Calculations on the gas-phase protolysis GeCl(OH)3 + H2O → Ge(OH)4 + HCl with transition-state theory with Eckart tunneling on ωB97M-V//ωB97X-D3(BJ) (remark: this method missed its lab check on rates) yield a log10 of the fraction of collisions leading to reaction at 100 °C (high-pressure limit) of -12.0, a log10 of the fraction of collisions leading to reaction at 200 °C (high-pressure limit) of -10.7, a log10 of the fraction of collisions leading to reaction at 300 °C (high-pressure limit) of -9.8 and a log10 of the fraction of collisions leading to reaction at 400 °C (high-pressure limit) of -9.2.

With transition-state theory with Eckart tunneling on ωB97M-V//ωB97X-D3(BJ), we obtain for the gas-phase reaction Al(CH3CH(CH3)O)(CH3)2 + PH3 → Al(CH3)2(PH2) + CH3CH(CH3)OH (remark: this method missed its lab check on rates) a log10 of the fraction of collisions leading to reaction at 100 °C (high-pressure limit) of -15.8, a log10 of the fraction of collisions leading to reaction at 200 °C (high-pressure limit) of -13.4, a log10 of the fraction of collisions leading to reaction at 300 °C (high-pressure limit) of -11.9 and a log10 of the fraction of collisions leading to reaction at 400 °C (high-pressure limit) of -10.8.

Calculations on the insertion channel of the gas-phase SiF2 + MoBr4 reaction leading to Mo(SiBrF2)Br3 with transition-state theory with Eckart tunneling on ωB97M-V//ωB97X-D3(BJ) (remark: this method missed its lab check on rates; in ωB97M-V at 300 °C it's limited by collisions, so only an upper bound; a lower saddle may exist; overstated, as the saddle lies below the reactants; may be far slower at low pressure) yield a log10 of the fraction of collisions leading to reaction at 100 °C (high-pressure limit) of 0.0, a log10 of the fraction of collisions leading to reaction at 200 °C (high-pressure limit) of 0.0, a log10 of the fraction of collisions leading to reaction at 300 °C (high-pressure limit) of -0.1 and a log10 of the fraction of collisions leading to reaction at 400 °C (high-pressure limit) of -0.5.

Calculations on the protolytic elimination of HBr from WHBr4 + H2 to form WH2Br3 in the gas phase with transition-state theory with Eckart tunneling on ωB97M-V//ωB97X-D3(BJ) (ωB97X-V for some structures) (remark: this method missed its lab check on rates; strong spin-orbit coupling is left out) yield a log10 of the fraction of collisions leading to reaction at 100 °C (high-pressure limit) of -15.2, a log10 of the fraction of collisions leading to reaction at 200 °C (high-pressure limit) of -12.7, a log10 of the fraction of collisions leading to reaction at 300 °C (high-pressure limit) of -11.0 and a log10 of the fraction of collisions leading to reaction at 400 °C (high-pressure limit) of -9.8.

Calculations on the vapor-phase ligand metathesis of WCl6 with GeH4 giving WHCl5 and GeH3Cl with transition-state theory with Eckart tunneling on ωB97M-V//ωB97X-D3(BJ) (remark: not checked against measurements; part of the path wasn't followed, so the barrier may be higher) yield a log10 of the fraction of collisions leading to reaction at 100 °C (high-pressure limit) of -16.3, a log10 of the fraction of collisions leading to reaction at 200 °C (high-pressure limit) of -13.5, a log10 of the fraction of collisions leading to reaction at 300 °C (high-pressure limit) of -11.6 and a log10 of the fraction of collisions leading to reaction at 400 °C (high-pressure limit) of -10.3.

Calculations on the vapor-phase ligand metathesis of WBr5 with SiH(CH3)3 giving WHBr4 and SiBr(CH3)3 with transition-state theory with Eckart tunneling on ωB97M-V//ωB97X-D3(BJ) (remark: not checked against measurements; strong spin-orbit coupling is left out) yield a log10 of the fraction of collisions leading to reaction at 100 °C (high-pressure limit) of -8.2, a log10 of the fraction of collisions leading to reaction at 200 °C (high-pressure limit) of -7.8, a log10 of the fraction of collisions leading to reaction at 300 °C (high-pressure limit) of -7.6 and a log10 of the fraction of collisions leading to reaction at 400 °C (high-pressure limit) of -7.4.

Calculations on the vapor-phase ligand metathesis of GeH(CH3)3 with Al(CH3)3 giving Ge(CH3)4 and AlH(CH3)2 with transition-state theory with Eckart tunneling on ωB97M-V//ωB97X-D3(BJ) (remark: not checked against measurements) yield a log10 of the fraction of collisions leading to reaction at 100 °C (high-pressure limit) of -20.1, a log10 of the fraction of collisions leading to reaction at 200 °C (high-pressure limit) of -17.1, a log10 of the fraction of collisions leading to reaction at 300 °C (high-pressure limit) of -15.1 and a log10 of the fraction of collisions leading to reaction at 400 °C (high-pressure limit) of -13.7.

With transition-state theory with Eckart tunneling on ωB97M-V//ωB97X-D3(BJ), we obtain for the gas-phase protolysis TaI5 + HBr → TaBrI4 + HI (remark: this method missed its lab check on rates) a log10 of the fraction of collisions leading to reaction at 100 °C (high-pressure limit) of -6.5, a log10 of the fraction of collisions leading to reaction at 200 °C (high-pressure limit) of -6.0, a log10 of the fraction of collisions leading to reaction at 300 °C (high-pressure limit) of -5.6 and a log10 of the fraction of collisions leading to reaction at 400 °C (high-pressure limit) of -5.3.

Calculations on the reaction MoBr4(g) + Si2Cl6(g) → Mo(SiCl3)Br3(g) + SiBrCl3(g) with transition-state theory with Eckart tunneling on ωB97M-V//ωB97X-D3(BJ) (remark: not checked against measurements) yield a log10 of the fraction of collisions leading to reaction at 100 °C (high-pressure limit) of -31.1, a log10 of the fraction of collisions leading to reaction at 200 °C (high-pressure limit) of -25.8, a log10 of the fraction of collisions leading to reaction at 300 °C (high-pressure limit) of -22.3 and a log10 of the fraction of collisions leading to reaction at 400 °C (high-pressure limit) of -19.8.

Calculations on the abstraction Rh(EtCp)(CO)2(g) + CH3(g) → Rh(cyclo[C(CH2CH2)CHCHCHCH])(CO)2(g) + CH4(g) with transition-state theory with Eckart tunneling on ωB97M-V//ωB97X-D3(BJ) (remark: not checked against measurements) yield a log10 of the fraction of collisions leading to reaction at 100 °C (high-pressure limit) of -11.1, a log10 of the fraction of collisions leading to reaction at 200 °C (high-pressure limit) of -9.9, a log10 of the fraction of collisions leading to reaction at 300 °C (high-pressure limit) of -9.0 and a log10 of the fraction of collisions leading to reaction at 400 °C (high-pressure limit) of -8.4.

Calculations on the protolytic elimination of HBr from Ti(OH)Br3 + H2O to form Ti(OH)2Br2 in the gas phase with transition-state theory with Eckart tunneling on ωB97M-V//ωB97X-D3(BJ) (remark: this method missed its lab check on rates) yield a log10 of the fraction of collisions leading to reaction at 100 °C (high-pressure limit) of -9.5, a log10 of the fraction of collisions leading to reaction at 200 °C (high-pressure limit) of -8.5, a log10 of the fraction of collisions leading to reaction at 300 °C (high-pressure limit) of -7.8 and a log10 of the fraction of collisions leading to reaction at 400 °C (high-pressure limit) of -7.2.

Calculations on the protolytic elimination of CH4 from Ta(CH3)2(OH)Cl2 + H2O to form Ta(CH3)(OH)2Cl2 in the gas phase with transition-state theory with Eckart tunneling on ωB97M-V//ωB97X-D3(BJ) (remark: this method missed its lab check on rates) yield a log10 of the fraction of collisions leading to reaction at 100 °C (high-pressure limit) of -9.0, a log10 of the fraction of collisions leading to reaction at 200 °C (high-pressure limit) of -8.2, a log10 of the fraction of collisions leading to reaction at 300 °C (high-pressure limit) of -7.6 and a log10 of the fraction of collisions leading to reaction at 400 °C (high-pressure limit) of -7.1.